Formula, Space group, System, Theory, WF [eV]
FePdNi(010) surface, Imm2, film 8.8 angstroms in thickness, BLYP, 4.03
ScInN2, -, "(010) film, about 8 Å thick ({110} on the underlying cubic axes), with Y for the outermost Sc", PBEsol, 3.70